Calculated properties

LDA predicts that Hf$_{3}$TiS$_{2}$Se$_{6}$ in C2 (remark: doubtful: the gap is so narrow that the bands may be crossed or inverted) has a calculated minimum direct band gap of 0.192 eV.

HISS predicts that the CdHg$_{4}$SeTe$_{4}$ (010) surface in Imm2 (4.6 Å thick film) has a calculated minimum direct band gap of 1.959 eV.